Calculated properties

compound  case  functional  C–N distance (4th nearest N among the neighbors of C and of its original site) [Å]  C–N stretching force constant for the 4th nearest N among the neighbors of C and of its initial site [eV/Å²]
AlN  point defect C_{Al}, q = -1, C displaced from the lattice site after relaxation  hybrid DFT (HSE06)  3.14  -0.3